Simulation summary

H₂S on Pt(111) bearing a (2×2) quarter layer of O at fcc sites, associative (non-dissociative) adsorption at 0.94 nm⁻² / rev-vdW-DF2 / shortest S-Pt bond length between adsorbate and surface 2.34 Å